1. a-InGaZnO₄ model prepared by cooling at 3 K/ps, Ga atom (neighbours O at 1.81, 1.88, 1.90 and 1.90 Å; nearest metal Ga at 3.08 Å; 2.2 Å from the defect) at interstitial H (charge 0; as H on metal; nearest metals Zn at 1.7 Å, Ga at 2.2 Å, Ga at 2.7 Å, In at 2.9 Å and Zn at 3.2 Å): LAK on r²SCAN geometries (remark: a learned potential made the glass; this form is never the stable one in HSE06) spin-up minus spin-down s-electron count in the atomic PAW sphere -0.004 electrons, spin-up minus spin-down p occupancy of the atom's PAW sphere -0.006 electrons, d component of the site-projected spin magnetisation (PAW sphere) 0.002 electrons